Simulation summary

| formula | system | method | remark | result |
|---|---|---|---|---|
| NH2/NH-terminated β-Si3N4(0001) (6.0 and 6.0 nm⁻², respectively) | etch step (*N)2(*NH)Si(NH2) + HCl(g) + H2O(g) → (*N)2(*NH)SiCl + H2O(g) + NH3(g) (HCl replacing NH2, with H2O as the proton's relay), 1.50 nm^2 surface supercell | HSE06-D3(BJ)//r²SCAN+rVV10 | r2SCAN+rVV10 missed its lab check on barriers; a higher saddle may lie on the way; the saddle covers only a later part of the step | intrinsic activation energy (relative to the adsorbed reactant) 2.18 eV; energy of the transition state relative to the isolated reactants 0.40 eV |
| clean AlAs(001) with the c(4×4)β reconstruction | reaction Ga(CH3)3(g) → Ga(CH3)2* + CH3* (dissociative adsorption) at the two atoms of one dimer (bare As and bare As), dimer at the centre of its block, simulation cell of 1.28 nm² | rev-vdW-DF2//r²SCAN+rVV10 | r2SCAN+rVV10 missed its lab check on barriers; a lower path may exist | activation barrier from the adsorbed state 1.38 eV; apparent activation energy (TS relative to the separated reactants) 0.84 eV; reverse barrier 1.76 eV; Ea,overall (largest energy increase from any state to a later one) 1.38 eV |
| α-cristobalite SiO2(101) surface with a single-silanol density of 4.9 nm⁻² | reaction O-H* + Ni(dmamp)2 → O-Ni(dmamp)* + Hdmamp (first ligand exchange; dmamp = 1-dimethylamino-2-methyl-2-propoxo), periodic surface cell, 1.63 nm² | r²SCAN+rVV10 | this method missed its lab check on barriers; a higher saddle may lie on the way; a lower path may exist; a spin crossing wasn't calculated | activation barrier from the adsorbed state 0.49 eV; apparent activation energy (TS relative to the separated reactants) -1.34 eV; activation energy of the reverse reaction starting from the adsorbed products 0.12 eV; energetic span of the reaction path, desorption included (largest rise from any state to a later one) 1.55 eV |
| clean GaAs(110) | reaction AsH2C(CH3)3(g) → AsHC(CH3)3* + H* (dissociative adsorption; AsHC(CH3)3 goes to the Ga atom and H to the As atom) at two top atoms that face each other across a trough (bare Ga and bare As), 1.35 nm² cell | RPBE//r²SCAN+rVV10 | r2SCAN+rVV10 missed its lab check on barriers | activation barrier from the adsorbed state 0.57 eV; apparent activation energy (TS relative to the separated reactants) 0.50 eV; reverse barrier 0.12 eV |
| hydroxylated monoclinic HfO2(-111) surface with terminal and bridging OH densities of 2.3 and 2.3 nm⁻², respectively | reaction O-H* + Fe(iPr-amd)2 → O-Fe(iPr-amd)* + HiPr-amd (first ligand exchange; iPr-amd = N,N'-diisopropylacetamidinato), periodic surface cell, 1.31 nm² | r²SCAN+rVV10 | this method missed its lab check on barriers; crowded by its periodic images | activation barrier from the adsorbed state 0.52 eV; apparent activation energy (TS relative to the separated reactants) -1.40 eV; activation energy of the reverse reaction starting from the adsorbed products 0.93 eV |
| clean (2×2)-reconstructed InP(111)A surface | reaction H2S(g) → SH* + H* (dissociative adsorption; SH goes to the In atom and H to the P atom) at two bonded surface atoms (bare In and bare P), periodic surface cell, 1.80 nm² | rev-vdW-DF2//r²SCAN+rVV10 | r2SCAN+rVV10 missed its lab check on barriers | activation barrier from the adsorbed state 0.44 eV; apparent activation energy (TS relative to the separated reactants) 0.08 eV; reverse barrier 0.90 eV |
| fluorinated (-111) facet of m-ZrO2 carrying 18.0 F per square nanometre | ligand transfer F* + AlH(CH3)2 → H* + AlF(CH3)2, which hands H to a top Zr atom (originally bonded to 5 F and 3 O), 1.33 nm^2 surface supercell | ωB97M-V//r²SCAN+rVV10 | r2SCAN+rVV10 missed its lab check on barriers; a higher saddle may lie on the way; a lower path may exist; the saddle may be that of another motion; the starting site has a lower form; the surface is metastable, as it has a lower form | intrinsic activation energy (relative to the adsorbed reactant) 0.81 eV; energy of the transition state relative to the isolated reactants -0.89 eV; Ea,rev (from the adsorbed products) 0.23 eV |
| fivefold-coordinated site on the α-AlF3 (01-12) surface | ligand transfer F* + AlCl(CH3)2 → Cl* + AlF(CH3)2, which hands Cl to a top Al atom (originally bonded to 5 F), 1.92 nm^2 surface supercell | r²SCAN+rVV10 | this method missed its lab check on barriers; a lower path may exist; no saddle was found; the ligand ends on another atom | intrinsic activation energy (relative to the adsorbed reactant) 2.36 eV |
| hydrogen-terminated silicon (110) with one Si-H bond per top-layer atom | etch step (*Si)(*SiH)2Si• + HBr(g) → (*Si)(*SiH)2SiBr + H(g) (the dangling bond taking Br from HBr), supercell cross-section 1.25 nm² | HSE06-D3(BJ)//r²SCAN+rVV10 | this method missed its lab check on barriers; a lower path may exist; no saddle was found; semilocal DFT tends to lower or remove radicals' barriers | energy barrier from the adsorbed reactants to the transition state 0.49 eV |
| (100)-oriented germanium (2×1 surface, 1 OH + 1 H on each dimer, all OH on one side of the dimer row) | etch step (*Ge)2(*GeH)Ge(OH) + H2O(g) + H2O(g) → (*Ge)2Ge(OH)2 + *GeH2 + H2O(g) (H2O breaking the Ge-Ge dimer bond, with a second H2O as the proton's relay), the Ge whose 2.51 Å bond is severed, initially bonded to O (1.80 Å) and Ge (2.44, 2.45, 2.51 Å), simulation cell of 1.28 nm² | HSE06-D3(BJ)//r²SCAN+rVV10 | r2SCAN+rVV10 missed its lab check on barriers; a higher saddle may lie on the way; the saddle covers only part of the step | energy barrier from the adsorbed reactants to the transition state 1.51 eV; E(TS) − E(separated reactants) 0.18 eV; reverse barrier height measured from the adsorbed product state 0.75 eV |
| fluorinated β-Ga2O3(010), with 11.6 F per nm² | ligand transfer F* + SiF3Cl → Cl* + SiF4, which hands Cl to a top Ga atom (originally bonded to 3 F and 2 O), 1.37 nm² cell | r²SCAN+rVV10 | this method missed its lab check on barriers; the barrier may be largely the molecule's release from another site; the surface is metastable, as it has a lower form | intrinsic activation energy (relative to the adsorbed reactant) 0.47 eV; energy of the transition state relative to the isolated reactants -0.47 eV; Ea,rev (from the adsorbed products) 0.21 eV |
| (110)-oriented W surface carrying 50% of a monolayer of O in threefold hollows with 2×1 ordering | reaction MeOH → OMe* + H* (dissociative adsorption), periodic surface cell, 1.13 nm² | r²SCAN+rVV10 | this method missed its lab check on barriers | activation barrier from the adsorbed state 0.40 eV; apparent activation energy (TS relative to the separated reactants) -0.54 eV; reverse barrier 0.18 eV |